Q: What does r2SCAN+rVV10 give for a surface O atom (bonded to Ga, and to Ga of the adsorbate; accepting an H bond from O; 0.6 Å below the adsorbate-free surface's top heavy atom) beside the adsorbed product of the step O-Ga(NMe2)2* + H2O → O-Ga(NMe2)(OH)* + HNMe2 (earlier: Ga(NMe2)3 monomer binds at O-H and loses NMe2 as HNMe2) on amorphous InGaZnO4 with 6.9 OH per nm² (coverage 0.86 per nm²) (remark: one small patch, and a learned potential made the glass; the surface is metastable, as it has a lower form; the product may have lower forms)?
A: The d_O-Ga is 1.83 angstrom, the d(O–Ga_ads) is 1.81 angstrom and the r(H···A) as hydrogen-bond acceptor from O–H is 2.22 angstrom.